compound  symmetry  system  theory  result
Fe<sub>2</sub>Si (10-10) surface  P-62m  film thickness 11.1 Å  DFT (r2SCAN)  magnetization M 1.49 Bohr magnetons per atom
Si<sub>2</sub>Y  P6/mmm  -  hybrid DFT (HSE06)  electronic DOS in a window of about ±0.4 eV centered on the Fermi energy 0.441 states/eV per atom